Computed values

Task: estimate the r²SCAN+rVV10 result for SrPuO2(TeO3)2 [C2/m].
Answer: enthalpy of formation -2.11 eV/atom

Task: estimate the r²SCAN result for Sc6PdPt5 [No. 65].
Answer: enthalpy of formation -1.25 eV/atom

Task: estimate the r²SCAN+rVV10 result for C12H16CoN2O6 [No. 15].
Answer: enthalpy of formation -0.42 eV/atom

Task: estimate the r²SCAN result for PtAg6Au8 [No. 148].
Answer: enthalpy of formation -0.01 eV/atom

Q: What does r²SCAN give for Co2NiAl [No. 119]?
A: The enthalpy of formation is -0.25 eV/atom.

Q: What does r²SCAN+rVV10 give for Ba2TaAs3 [No. 63]?
A: The enthalpy of formation is -1.11 eV/atom.

Task: estimate the r²SCAN result for Y2Pd4InGa3 [No. 115].
Answer: enthalpy of formation -0.80 eV/atom

Q: What does r²SCAN give for Sc3RhAu2 [No. 123]?
A: The enthalpy of formation is -0.91 eV/atom.

Task: estimate the r²SCAN+U+rVV10 result for RbLiFe2I8 [No. 147].
Answer: enthalpy of formation -0.69 eV/atom

Task: estimate the r²SCAN result for Na2HgIn3 [No. 25].
Answer: enthalpy of formation -0.24 eV/atom

Q: What does r²SCAN give for Y3Fe7Cu2 [No. 166]?
A: The enthalpy of formation is 0.02 eV/atom.

Q: What does r²SCAN+rVV10 give for C6H18Cl3InO3S3 [No. 2]?
A: The enthalpy of formation is -0.46 eV/atom.

Task: estimate the r²SCAN+rVV10 result for Tl2BiInI6 [No. 146].
Answer: enthalpy of formation -0.55 eV/atom

Q: What does r²SCAN give for LaCuNb2O7Br [No. 123]?
A: The enthalpy of formation is -2.64 eV/atom.

Task: estimate the r²SCAN result for Ti6MoIn5 [C2/m].
Answer: enthalpy of formation -0.21 eV/atom

Task: estimate the r²SCAN+rVV10 result for TlCeNiSe3 [No. 11].
Answer: enthalpy of formation -1.09 eV/atom